TaSn₂S₅Se [P3m1], I-for-S substitution (site 4 of 5), 1 out of 20
functional: r²SCAN+D3(BJ)
substitution energy: 0.2 eV

YB6 [Pm-3m], neutral B interstitial, 28-atom cell, Y-rich
functional: SCAN
remark: doubtful: it includes the strain energy of another functional's geometry
defect formation energy: 4.4 eV

K4SrSe2F2 [P4/mmm]
functional: HSE06@PBE
calculated widest gap near the Fermi level: 2.091 eV
calculated gap between filled and empty levels: 2.091 eV

NaCuCl₂ [P3m1]
functional: PBE
lowest optical phonon at the zone centre (negative if imaginary): 22.49 cm⁻¹

Cd2ZnTe3 [I-4m2], (100) surface, 9.0 Å film
functional: HSE06
ionization potential: 5.7 eV

α-cristobalite GeO₂ [P4₁2₁2], (001) facet, 10.8 Å thick film
functional: rSCAN
electron affinity: 5.7 eV

tetragonal LaNbO₄, Ba-for-La substitution, 1 out of 4
functional: PBEsol
net spin moment of the cell: 0.995 μB
largest spin moment on one atom: 0.087 μB

ordered InP₀.₅Sb₀.₅ [P4̄m2]
functional: PBEsol+D3(BJ)
remark: doubtful
shear modulus (Hill average): 23.21 GPa
Young's modulus (Hill average): 61.45 GPa
elastic constant C11: 92.11 GPa
elastic constant C12: 35.86 GPa
elastic constant C13: 46.67 GPa
elastic constant C33: 80.99 GPa

Hg₂As₃I [C2/c]
functional: PBE
elastic Debye temperature: 156.2 K

InAlO₃ [Cm]
functional: SevenNet-0 (machine-learned potential)
volume: 12 Å³ per atom

anti-Th3P4-type La₄Sb₃, neutral vacancy on the Sb sublattice, periodic cell with 28 atoms
functional: PBE
density of states within about 0.4 eV of the Fermi level: 1.057 states/eV per atom

ordered Hf₀.₇₅Zr₀.₂₅S₀.₂₅Se₁.₇₅ [Cm]
functional: rev-vdW-DF2
remark: doubtful: it includes the strain energy of another functional's geometry
energy of formation: -1.4 eV per atom

ordered Hf₀.₂₅Zr₀.₇₅O₂ [Pmm2], neutral vacancy on the O sublattice (site 4 of 6), periodic cell with 24 atoms
functional: PBE
calculated widest gap near the Fermi level: 2.528 eV
calculated gap between filled and empty levels: 1.038 eV

L10 TiGa [P4/mmm], (110) facet, 3.9 Å thick film
functional: PBEsol
surface energy: 1.7 J/m²

LaY2H6F3 [R-3m]
functional: SevenNet-l3i5 (machine-learned potential)
bulk modulus: 96 GPa

CdZnS2 [P3m1], (11-20) surface, 5.9 Å film
functional: PBE+D3(BJ)
electron affinity: 3.7 eV